Simulation summary

clean ruthenium (0001) surface, reaction Hf(NMe2)4 → C8H23HfN4* + H* (by C-H scission; Hf(NMe2)4 = tetrakis(dimethylamido)hafnium) at a full inhibitor layer of C6H6 (bound by C6H6 → C6H6*; 2.5 per nm²), 10 Pa gas pressure, 1.57 nm² cell by transition-state theory on optB88-vdW//r2SCAN+rVV10 (remark: not checked against measurements; includes a rearrangement of the surface; the inhibitors move aside, over an unknown barrier; with estimated vibrations) -> Arrhenius activation energy of the reaction from the adsorbed state at 250 °C 1.33 eV, log10[k(250 °C)/s⁻¹] for the adsorbed precursor state reacting -4.2, log10(k_−1/s⁻¹) for the reverse step at 250 °C 5.2, log10 of the reaction probability per impingement at T = 250 °C -15.2
bare TiN(100), reaction CF3C2H4SH → C3H4F3S* + H* (by S-H scission, on the surface's metal atoms), 1.16 nm² cell, gas at 10 Pa by transition-state theory on optB88-vdW//r2SCAN+rVV10 (remark: r2SCAN+rVV10 missed its lab check on sticking probabilities; a structure isn't fully relaxed) -> Arrhenius activation energy of the reaction from the adsorbed state at 250 °C 0.46 eV, log10[k(250 °C)/s⁻¹] for the adsorbed precursor state reacting 8.7, log10(k_−1/s⁻¹) for the reverse step at 250 °C 5.7, log10 of the reaction probability per impingement at T = 250 °C -0.7
(101) face of α-cristobalite (SiO2) bearing 4.9 silicon–hydrogen bonds per square nanometer, reaction Ru(tmm)(CO)3 → Ru(tmm)(CO)2* + CO (Ru(tmm)(CO)3 = tricarbonyl(trimethylenemethane)ruthenium), 10 Pa gas pressure, 1.63 nm² cell by transition-state theory on optB88-vdW//r2SCAN+rVV10 (remark: r2SCAN+rVV10 missed its lab check on sticking probabilities; a higher saddle may lie on the way) -> Arrhenius activation energy of the reaction from the adsorbed state at 250 °C 1.77 eV, log10[k(250 °C)/s⁻¹] for the adsorbed precursor state reacting -3.3, log10 of the reaction probability per impingement at T = 250 °C -15.9
amorphous Si3N4 surface with 4.3 F atoms and 4.3 NH groups per nm², reaction N-H* + Hf(NMe2)4 → N-Hf(NMe2)3* + HNMe2 (Hf(NMe2)4 = tetrakis(dimethylamido)hafnium), 10 Pa gas pressure, 1.16 nm² cell by transition-state theory on optB88-vdW//r2SCAN+rVV10 (remark: r2SCAN+rVV10 missed its lab check on sticking probabilities; crowded by its periodic images; its edge-sharing tetrahedra may be unusually reactive; one patch of a glass that a learned potential made; the slab has a lower form; with estimated vibrations) -> Arrhenius activation energy of the reaction from the adsorbed state at 250 °C 0.51 eV, log10[k(250 °C)/s⁻¹] for the adsorbed precursor state reacting 7.1, log10(k_−1/s⁻¹) for the reverse step at 250 °C 3.2, log10 of the reaction probability per impingement at T = 250 °C -1.9
amorphous Al2O3 with 7.2 OH/nm², reaction [C6H13S]* + Mo(CO)6 → [C6H13S]Mo(CO)5* + CO at a full inhibitor layer of hexanethiol (bound by HexSH + OH* → C6H13S* + H2O; 4.5 per nm²), 10 Pa gas pressure, 1.11 nm² cell by transition-state theory on r2SCAN+rVV10 (remark: not checked against measurements; from a constrained structure, not a true saddle; one patch of a glass that a learned potential made; the slab has a lower form; with estimated vibrations) -> Arrhenius activation energy of the reaction from the adsorbed state at 250 °C 2.90 eV, log₁₀ of the Arrhenius prefactor for the surface reaction starting from the adsorbed state, in s⁻¹, at 250 °C 12.3, log10[k(250 °C)/s⁻¹] for the adsorbed precursor state reacting -15.7, log10(k_−1/s⁻¹) for the reverse step at 250 °C 1.0, log10 of the reaction probability per impingement at T = 250 °C -28.9
a-WO3 surface (4.1 OH nm⁻²) representing the native oxide of tungsten, reaction O-H* + MoCp2H2 → O-MoH2(C5H5)* + CpH (MoCp2H2 = bis(cyclopentadienyl)dihydridomolybdenum), 10 Pa gas pressure, 1.46 nm² cell by transition-state theory on rev-vdW-DF2//r2SCAN+rVV10 (remark: this method missed its lab check on sticking probabilities; one patch of a glass that a learned potential made) -> Arrhenius activation energy of the reaction from the adsorbed state at 250 °C 0.89 eV, log10[k(250 °C)/s⁻¹] for the adsorbed precursor state reacting 3.7, log10(k_−1/s⁻¹) for the reverse step at 250 °C 10.7, log10 of the reaction probability per impingement at T = 250 °C -5.3
bare Mo(110), reaction Ru(EtCp)2 → C14H17Ru* + H* (by C-H scission; Ru(EtCp)2 = bis(ethylcyclopentadienyl)ruthenium) at a full inhibitor layer of acetylacetone (enol) (bound by Hacac → C5H7O2* + ½ H2; 3.3 per nm²), less one molecule per cell,, 1.54 nm² cell, gas at 10 Pa by transition-state theory on optB88-vdW//r2SCAN+rVV10 (remark: not checked against measurements; an unconfirmed saddle; with estimated vibrations) -> Arrhenius activation energy of the reaction from the adsorbed state at 250 °C 1.42 eV, log10[k(250 °C)/s⁻¹] for the adsorbed precursor state reacting -0.8, log10(k_−1/s⁻¹) for the reverse step at 250 °C 1.1, log10 of the reaction probability per impingement at T = 250 °C -10.7
clean tungsten (110) surface, reaction FC6H4NH2 → C6H5FN* + H* (by N-H scission), 10 Pa gas pressure, 1.13 nm² cell by transition-state theory on optB88-vdW//r2SCAN+rVV10 (remark: r2SCAN+rVV10 missed its lab check on sticking probabilities) -> Arrhenius activation energy of the reaction from the adsorbed state at 250 °C 0.75 eV, log10[k(250 °C)/s⁻¹] for the adsorbed precursor state reacting 6.2, log10(k_−1/s⁻¹) for the reverse step at 250 °C 2.8, log10 of the reaction probability per impingement at T = 250 °C 0.0